Simulation summary

r²SCAN+rVV10 predicts that RbSb2Te4 (P-1) has a band centre from the valence band top (filled shells, Te 5s) of -10.85 eV, an electrons per atom (filled shells, Te 5p) of 4.4 and a band centre from the valence band top (filled shells, Te 5p) of -2.29 eV.
r2SCAN gives SnTe3O8 (Ia-3) a mean electron mass of 0.91 electron masses.
r²SCAN+rVV10 predicts that Y3InTe (P2_1/m) has an interband ε2 (3 eV) of 9.3 and an interband ε2 (5 eV) of 6.3.
r2SCAN predicts that La4CuIn12 (Im-3m) (remark: metallic, and in good metals electrons carry most of the heat) has a bulk over shear modulus of 1.87, a longitudinal sound speed of 3.67 km/s, a transverse sound speed of 2.05 km/s, a mean sound speed of 2.28 km/s, a Debye temperature of 229 K and a minimum lattice thermal conductivity of 0.49 W/(m K).
r²SCAN shifted to the HSE06 gap predicts that Ca6N3H2Br (P-3m1) has an onset of direct absorption at 1 per μm of 3.32 eV, a calculated onset above band gap of 0.21 eV, an onset of direct absorption at 10 per μm of 3.63 eV, a direct absorption at 589 nm of 0.00 per μm and an efficiency of an ideal solar cell 0.5 μm thick by direct absorption of 2.1 %.
r2SCAN predicts that Mo2Fe (I4/mcm) has an interband ε2 (0.5 eV) of 109, an interband ε2 (0.75 eV) of 81, an interband ε2 (1 eV) of 57, an interband ε2 (1.25 eV) of 46, an interband ε2 (1.5 eV) of 41 and an interband ε2 (2 eV) of 35.
r2SCAN gives LaCu9Zn3 (C2/m) a reflectance (450 nm) of 57 %, a reflectance (550 nm) of 63 %, a reflectance (633 nm) of 75 % and a reflectance (650 nm) of 76 %.
r2SCAN gives Sr3Ag4Ga2 (C2/m) a mean Bader basin volume (Sr) of 20.5 Å³, a mean Bader basin volume (Ag) of 29.9 Å³ and a mean Bader basin volume (Ga) of 24.9 Å³.
r2SCAN gives MgCoGa (Imma) a log moment slope with log volume of 1.40 and a hydrostatic bulk modulus of 101 GPa.
r2SCAN predicts that Sr2ZnNpO6 (C2/m) has a mean electron mass of 20.00 electron masses.
r2SCAN gives V3B4 (Immm) (remark: metallic, and in good metals electrons carry most of the heat) an electronic thermal conductivity by Wiedemann Franz at 300 K of 72 W/(m K), a bulk over shear modulus of 1.18, a longitudinal sound speed of 10.6 km/s, a transverse sound speed of 6.72 km/s, a mean sound speed of 7.39 km/s, a Debye temperature of 1082 K and a minimum lattice thermal conductivity of 3.2 W/(m K).
r²SCAN+rVV10 shifted to the HSE06 gap predicts that Tl3PuSb2S6 (P-1) has a calculated onset above band gap of 0.73 eV, an onset of direct absorption at 10 per μm of 2.83 eV, a direct absorption at 589 nm of 0.68 per μm and an efficiency of an ideal solar cell 0.5 μm thick by direct absorption of 12.6 %.